DFT results

| Crystal | Symmetry | Theory | Result | experiment |
|---|---|---|---|---|
| AlPSe3S | P1, triclinic | r2SCAN+rVV10 | elastic shear modulus 16.8 GPa; Young's modulus (Y) 41.6 GPa; Poisson's ratio ν 0.24; mass per unit volume 3.63 g/cm^3; incompressibility K 25.5 GPa; universal anisotropy factor AU 2.9 | - |
| KBr2F11 | I4/mcm | DFT-r2SCAN | energy offset between the first and second valence bands 0.00 eV | - |
| HfVO4 | P2/c, monoclinic | r2SCAN+U | mean V spin moment together with the spin it induces in its surroundings 1 μ_B | - |
| ZrAs2O7 | C2/c, monoclinic | DFT-r2SCAN | effective mass mn* for electrons 3° away from [10−1] 0.60 m₀; effective mass mn* for electrons 15° away from [101] 0.95 m₀; electron m* (∥ b) 1.4 m₀ | - |
| ScPt12Sn3 | P4/mmm | DFT-r2SCAN | CIELAB lightness L* 83; CIELAB a* (+ red, − green) -4; yellowness (b*) 2; CIE 1976 a,b chroma 4 | - |
| Mg5ZnO6 | C2/m, monoclinic | r2SCAN shifted to the HSE06 gap | lowest photon energy with direct absorption coefficient α_dir ≥ 1 μm⁻¹ 5.98 eV; calculated absorption onset relative to the band gap 0.48 eV; lowest photon energy with direct absorption coefficient α_dir ≥ 10 μm⁻¹ 6.41 eV; direct-transition absorption coefficient α(589 nm) 0.00 per μm; η_max of an ideal 0.5 μm thick solar cell (direct transitions only) 0.0 % | - |
| HgZnTe2 | Pmn2_1, orthorhombic | r2SCAN+rVV10 | C44 25.6 GPa; C55 26.0 GPa; C66 10.8 GPa | - |
| CsFeScF6 | C2, monoclinic | r2SCAN+U | zz component of the Sc electric-field-gradient tensor in its principal axis system 0.80 ×10²¹ V/m²; quadrupole asymmetry parameter for scandium 0.17; magnitude of the Sc quadrupole coupling constant 4.25 MHz; highest Sc NQR frequency 0.907 MHz | - |
| CaYNi4P4 | P4/mmm, tetragonal | DFT-r2SCAN | avg. Bader charge (Ca) 1.37 e; avg. Bader charge (Y) 1.72 e; avg. Bader charge (Ni) -0.02 e; avg. Bader charge (P) -0.76 e | - |
| Na3NiCo3O8 | R-3m | r2SCAN+U | ratio of bulk modulus to shear modulus 1.56; P-wave velocity VP 7.22 km s⁻¹; sound velocity vT (shear mode) 4.24 km s⁻¹; average speed of sound 4.70 km s⁻¹; Debye temperature θD 654 K; glass limit of κ_lat 1.9 W m-1 K-1 | - |
| PtCu4Zn4 | I4/mmm, tetragonal | DFT-r2SCAN | shortest Cu–Cu distance 2.52 angstrom; shortest Zn–Zn distance 2.58 angstrom; closest Pt–Zn contact distance 2.65 angstrom | - |
| BaAcAgS3 | Cmcm, orthorhombic | r2SCAN+rVV10 | energy above the convex hull 9 meV per atom; cohesive energy 5.02 eV per atom; mass per unit volume 5.78 g/cm^3; ΔHf (incl. SOC) -1.936 eV per atom | - |
| NaCaTlPb | F-43m, cubic | DFT-r2SCAN | avg. Bader charge (Na) 0.79 e; avg. Bader charge (Ca) 1.32 e; avg. Bader charge (Tl) -0.70 e; avg. Bader charge (Pb) -1.41 e | - |
| YPdTl | P-62m | DFT-r2SCAN | dip position in the reflection spectrum 460 nm; reflectance at the dip minimum 46 % | - |
| CaAl2O4 | P2_1, monoclinic | DFT-r2SCAN | CBM effective mass 0.46 m₀ | - |
| BaNi3S3 | P63/m | DFT-r2SCAN | ωp 2.55 eV; square root of the mean-square Fermi velocity 3.63 ×10⁵ m/s; figure of merit ρ0λ 29.3 ×10⁻¹⁶ Ω m²; smallest principal plasma frequency 0.43 eV; ħω_p (max) 4.38 eV; resistivity × MFP along the best axis 9.94 ×10⁻¹⁶ Ω m² | - |
| K2HgSiTe4 | I-42m, tetragonal | r2SCAN+rVV10 shifted to the HSE06 gap | static refractive index n(0) 2.71; ε_inf 7.33; optical constant n at 589 nm 3.30; birefringence Δn at long wavelengths 0.371; 589 nm birefringence 0.463; lowest photon energy with direct absorption coefficient α_dir ≥ 1 μm⁻¹ 1.71 eV | - |
| ye'elimite (Ca4Al6O12(SO4)) | I-43m | r2SCAN shifted to the HSE06 gap | lowest photon energy with direct absorption coefficient α_dir ≥ 10 μm⁻¹ 7.77 eV; direct-transition absorption coefficient α(589 nm) 0.00 per μm; η_max of an ideal 0.5 μm thick solar cell (direct transitions only) 0.0 % | - |
| YMg14Zr | P-6m2, hexagonal | DFT-r2SCAN | Bader volume averaged over Y sites 24.5 Å³; Bader volume averaged over Mg sites 16.7 Å³; Bader volume averaged over Zr sites 84.1 Å³ | - |
| Zr3Ru2IrGa3 | P-62m, hexagonal | DFT-r2SCAN | σ_abs/V for a small spherical nanoparticle in water at λ = 400–700 nm 9.8 μm²/μm³; σ_abs/V for a small spherical nanoparticle in water at λ = 700–1350 nm 6.2 μm²/μm³ | - |
| Y6AlTe3Se2 | C2/m | r2SCAN+rVV10 | Y 4d contribution to N(EF) in states per eV per Y atom 0.71; Al 3p contribution to N(EF) in states per eV per Al atom 0.40; Te 5s contribution to N(EF) in states per eV per Te atom 0.005; Te 5p contribution to N(EF) in states per eV per Te atom 0.085; Se 4p contribution to N(EF) in states per eV per Se atom 0.054 | - |
| V7Sb3O24 | P1, triclinic | r2SCAN+U | C24 -2.8 GPa; C25 -0.8 GPa; C26 0.1 GPa; C34 -2.4 GPa; C35 0.9 GPa; C36 0.2 GPa | - |
| KAg2UCl8 | P-1, triclinic | r2SCAN+U | magnetic moment at the U site 1.15 μ_B | - |
| Mn2As | P4/nmm, tetragonal | DFT-r2SCAN | largest sphere-integrated spin magnetic moment 3.99 μ_B | ordered moment = 3.7 μB (tetragonal, powder, for Mn, Mn(I) site, neutron diffraction) |
| C15H12CoN6O3 | P-1, triclinic | DFT-HSE06 | calculated energy band gap 3.08 eV | - |
| Pd2Pt2Sn | C2/m, monoclinic | DFT-r2SCAN | zz component of the Pd electric-field-gradient tensor in its principal axis system 3.77 ×10²¹ V/m²; quadrupole asymmetry parameter for palladium 0.79; magnitude of the Pd quadrupole coupling constant 60.1 MHz; highest Pd NQR frequency 16.5 MHz; zz component of the Sn electric-field-gradient tensor in its principal axis system -3.05 ×10²¹ V/m²; quadrupole asymmetry parameter for tin 0.06 | - |
| CsRbPaBr6 | P-31c, trigonal | DFT-HSE06 | calculated Eg^dir 3.38 eV | - |
| CsCuThSe3 | Cmcm, orthorhombic | r2SCAN+rVV10 | energy offset between the first and second valence bands 0.01 eV | - |
| RuZn2Al | Immm, orthorhombic | DFT-r2SCAN | ρλ along the worst axis 43.9 ×10⁻¹⁶ Ω m² | - |
| Ba4SbAsO | Cmcm, orthorhombic | r2SCAN+rVV10 | energy above the convex hull 14 meV per atom; cohesive energy 4.32 eV per atom; mass per unit volume 5.27 g/cm^3; ΔHf (incl. SOC) -1.802 eV per atom | - |
| Sr2TiTaO6 | P4/mmm, tetragonal | r2SCAN+U | number of electrons in occupied 3d states per Ti atom 2.1; EF-referenced center of mass of the occupied Ti 3d partial DOS -4.84 eV; number of electrons in occupied 5d states per Ta atom 2.5; EF-referenced center of mass of the occupied Ta 5d partial DOS -7.05 eV; number of electrons in occupied 2p states per O atom 5.1; EF-referenced center of mass of the occupied O 2p partial DOS -5.82 eV | - |
| Be4WO7 | F-43m, cubic | r2SCAN shifted to the HSE06 gap | static refractive index n(0) 2.00; ε_inf 4.00; optical constant n at 589 nm 2.07; constringence 20; lowest photon energy with direct absorption coefficient α_dir ≥ 1 μm⁻¹ 4.16 eV; calculated absorption onset relative to the band gap 0.10 eV | - |